Computed values

[HSE06] CsI2Li (Immm): theoretical band-gap energy = 4.86 eV
[HSE06] Hg4Mg2S5Se (P1): theoretical band-gap energy = 1.35 eV
[PBEsol] CaN3Ti2(010) surface (Immm), 8.3 Å film: theoretical band-gap energy = 0.00 eV
[r2SCAN] CdHfPt (P2_1/m): theoretical band-gap energy = 0.00 eV